First-principles data

LaCuHf2N4 in Cmcm was studied in SOGGA, where its volume equals 12.3 Å³ per atom.